{"formula": "4H-SiC", "case": "H in an interstitial position neighboring a vacant Si site, hexagonal Si site, spin moment 2 μB in charge state -1 and 1 μB in charge state -2, metastable in charge state -2", "xc": "DD-r2SCAN + one-dimensional multiphonon theory with HSE06 coupling", "remark": "the spin is unsure; from an extrapolated curve; such values missed their lab check badly, and real capture can be far faster", "σn(T = 300 K) for direct multiphonon capture of an electron at a defect of charge -1 [cm²]": 5.8e-20}